Crystal	Space group	System	Method	Superconducting temperature with 0.1 electrons per atom in r2SCAN [K]	Superconducting temperature by anisotropic theory with 0.1 electrons per atom in r2SCAN [K]	Electron-phonon coupling λ with 0.1 electrons per atom in r2SCAN	Logarithmic mean energy of the phonons that couple with 0.1 electrons per atom in r2SCAN [meV]
BaN₂Sn	R3̄m	carriers: electrons, per-atom: 0.1	r²SCAN	1.4	1.7	0.48	15.0